Simulation summary

* Ag$_3$SbSn (P2$_1$/m, No. 11): GGA-PBEsol a-axis length 5.803 Å, lattice parameter b 4.307 Å, c-axis length 8.465 Å, crystallographic density D$_x$ 9.022 g/cc, avg. NN distance r$_{NN}$ 2.846 Å, angle between the a and c axes of the conventional cell 101.1 deg
* Zr5Fe4Co (P4/mmm): r²SCAN+rVV10 theoretical VBM–CBM gap 0.0 eV
* ordered Ge$_{0.4}$Si$_{0.6}$ (C2/c, No. 15), (001)-oriented surface, hydrogen-terminated film, 12.4 Å thick: HSE distance between the slab's top and bottom atomic planes, not counting H 11.83 Å, minimum pair distance r$_{min}$ (H atoms omitted) 2.333 Å
* KGaPo2 (I4/mcm), Pb substituting for Ga, 1 in 8: LDA (remark: doubtful) theoretical largest eigenvalue gap in the neighborhood of the Fermi level 0.271 eV
* LaScP (I4/mmm), (100) surface, 6.3 Å film: GGA-PBEsol surface energy 1.1 J/m²
* Al$_3$NbPd$_2$ (P4/mmm, No. 123): r²SCAN+SOC (remark: doubtful: it includes the strain energy of another functional's geometry) formation energy per atom -0.7 eV/atom
* BiGaSnTe (R3m, No. 160), Si dopant on a Sn site, 1-in-7 replacement: rVV10 average DOS within approximately ±0.4 eV of the Fermi level 0.160 states/eV per atom
* Mo$_2$Nb$_2$TaW (C2/m, No. 12): GGA-PBEsol formation energy per atom -0.1 eV/atom
* MoNiSi (Pnma, No. 62): r²SCAN average DOS within approximately ±0.4 eV of the Fermi level 0.669 states/eV per atom
* Bi$_3$ScSe$_6$ (P2$_1$/m, No. 11), (010)-oriented surface, 6.0 Å thick film: r²SCAN VBM depth below vacuum 5.4 eV
* F$_6$Fr$_3$Ir (Fm$\bar{3}$m, No. 225): PET-MAD-S 1.6 (machine-learned potential) V/N 23 Å^3/atom
* Ba3MgO (Pm-3m), Li substituting for Mg, 1 in 8: PET-OMAD-S (machine-learned potential) ΔE$_{sub}$ 0.2 eV